First-principles data

compound, space group, case, theory, remark, result
titanium carbide (TiC), Fm-3m, "Y_{Ti} defect, chemical potentials bounded by the elemental phases or spontaneous vacancy formation, competing compounds not considered", PBEsol on r2SCAN geometries, not checked against measurements, "solution energy of Y under Ti-rich conditions, relative to bulk Y 2.25 eV; solution energy of Y under C-rich conditions, relative to bulk Y 1.58 eV"
single Ga interstitial in low-density amorphous SiO2, -, "charge state +2, EF at midgap, averaged over the lowest-energy site of each cell", HSE06 on r2SCAN geometries, not checked against measurements; the glass is a bond-switching model, insertion energy relative to an isolated Ga atom 1.50 eV
niobium nitride (Nb2N), P-31m, "Sc_{Nb} defect, chemical potentials bounded by the elemental phases or spontaneous vacancy formation, competing compounds not considered", PBEsol on r2SCAN geometries, not checked against measurements, "solution energy of Sc under Nb-rich conditions, relative to bulk Sc -0.64 eV; solution energy of Sc under N-rich conditions, relative to bulk Sc -2.25 eV"
vanadium nitride (V2N), P-31m, "Ir_{N} defect, most stable of the symmetry-inequivalent sites, chemical-potential limits from the pure elements or the onset of spontaneous vacancies, other compounds neglected", optB86b-vdW on r2SCAN geometries, not checked against measurements, "solution energy of Ir under V-rich conditions, relative to bulk Ir 3.12 eV; solution energy of Ir under N-rich conditions, relative to bulk Ir 6.40 eV"
excess Be atom in non-crystalline Mo2C, -, "seeded in the largest open-volume sites and relaxed, site-averaged", RPBE on r2SCAN geometries, not checked against measurements; a learned potential made the glass, solution energy with respect to elemental bulk Be -0.18 eV
zirconium boride (ZrB2), P6/mmm, Cd_{B} defect, RPBE on r2SCAN geometries, not checked against measurements; may not be converged with the cell's size, dissolution energy of Cd with elemental bulk Cd and B as reference states 6.42 eV
nickel silicide (NiSi2), Fm-3m, Sb_{Ni} defect, RPBE on r2SCAN geometries, not checked against measurements, dissolution energy of Sb with elemental bulk Sb and Ni as reference states 5.07 eV
RhSi, Pnma, "Ca on Rh's site, rich limits set by the pure elements or spontaneous vacancies, ignoring other compounds", DFT (r2SCAN), not checked against measurements, "solution energy of Ca under Rh-rich conditions, relative to bulk Ca 3.61 eV; solution energy of Ca under Si-rich conditions, relative to bulk Ca 1.92 eV"
iridium oxide (IrO2), P4_2/mnm, Zn_{i} defect, PBEsol on r2SCAN geometries, not checked against measurements, Zn defect formation energy (reference: elemental bulk Zn) 2.32 eV
TiAlN2, I41/amd, "B trapped at a vacancy of Ti, B next to 3 N, one Al atom moved from its own site to a site of Ti, including the vacancy's formation, B taken from B2H6 with release of H2, removed Ti referred to the pure element", DFT (r2SCAN), not checked against measurements, solution energy without ZPE correction 4.12 eV; solution energy E_sol including zero-point energy 3.82 eV
TiN, Fm-3m, "interstitial C, most stable site, C taken from diamond", PBEsol on rescaled r2SCAN geometries, not checked against measurements, solution energy without ZPE correction 5.74 eV
intermetallic Mo3Al, Pm-3n, "Ta_{Al} defect, chemical potentials bounded by the elemental phases or spontaneous vacancy formation, competing compounds not considered", DFT (r2SCAN), not checked against measurements, "solution energy of Ta under Mo-rich conditions, relative to bulk Ta 0.42 eV; solution energy of Ta under Al-rich conditions, relative to bulk Ta 1.45 eV"
Pd2Si, P-62m, "Nb on Si's site, the lowest of the inequivalent sites", DFT (r2SCAN), not checked against measurements, dissolution energy of Nb with elemental bulk Nb and Si as reference states 1.99 eV
an extra Ir atom in amorphous HfAl2O5, -, "charge -1, Fermi level at mid-gap, mean over cells' lowest sites", r2SCAN+rVV10 on r2SCAN geometries, not checked against measurements; a learned potential made the glass; the glass settled further in some cells, solution energy with respect to elemental bulk Ir 3.98 eV; insertion energy relative to an isolated Ir atom -3.60 eV
Ag, Fm-3m, Bi on Ag's site, DFT (r2SCAN), not checked against measurements, Bi defect formation energy (reference: elemental bulk Bi) 0.54 eV
extra Ir atom in densified amorphous SiO2, -, "charge state -1, EF at midgap, averaged over the lowest-energy site of each cell", DFT (r2SCAN), not checked against measurements; the glass is a bond-switching model, solution energy with respect to elemental bulk Ir 5.52 eV; insertion energy relative to an isolated Ir atom -1.59 eV
niobium carbide (NbC), Fm-3m, Sb_{C} defect, optB86b-vdW on r2SCAN geometries, not checked against measurements, dissolution energy of Sb with bulk Sb and diamond as reference states 6.95 eV
tungsten nitride (WN), Pm-3m, Sc_{W} defect, DFT (r2SCAN), not checked against measurements, dissolution energy of Sc with elemental bulk Sc and W as reference states -0.82 eV
an extra Ni atom in amorphous As2Se3, -, "charge +1, Fermi level at mid-gap, mean over cells' lowest sites", DD-PBE0 on r2SCAN geometries, not checked against measurements; a learned potential made the glass; the guest binds to a flaw of the glass in some cells, insertion energy relative to an isolated Ni atom -4.01 eV
interstitial Ga in Si-rich a-SiN:H (13 at.% H), -, "charge state +3, EF at midgap, averaged over the lowest-energy site of each cell", r2SCAN+rVV10 on r2SCAN geometries, not checked against measurements; the glass is a bond-switching model; charge or spin leaves the guest in some cells, solution energy with respect to elemental bulk Ga 4.96 eV; insertion energy relative to an isolated Ga atom 1.93 eV
TaN, P-6m2, Sb on N's site, optB86b-vdW on r2SCAN geometries, not checked against measurements, solution energy of Sb relative to bulk Sb and N2 11.03 eV
excess Ti atom in non-crystalline TiB2, -, "seeded in the largest open-volume sites and relaxed, site-averaged", RPBE on r2SCAN geometries, not checked against measurements; a learned potential made the glass; the glass settled further at some sites, solution energy with respect to elemental bulk Ti -1.43 eV
NbSi2, P6222, "Cd on Nb's site, rich limits set by the pure elements or spontaneous vacancies, ignoring other compounds", DFT (r2SCAN), not checked against measurements, "solution energy of Cd under Nb-rich conditions, relative to bulk Cd 4.62 eV; solution energy of Cd under Si-rich conditions, relative to bulk Cd 3.02 eV"
Mo2C, Pbcn, Nb on Mo's site, optB86b-vdW on r2SCAN geometries, not checked against measurements, dissolution energy of Nb with elemental bulk Nb and Mo as reference states -0.69 eV